[IrCl2(H2O)4]⁺ cation in water, octahedral, S = 0
functional: ωB97M-V/SMD//B3LYP-D4 with no outer waters
min. Ir-Cl Wiberg bond order (WBO): 0.47
maximum Ir–Cl Wiberg bond index: 0.48
WBI for the Ir–O$_{water}$ bond: 0.38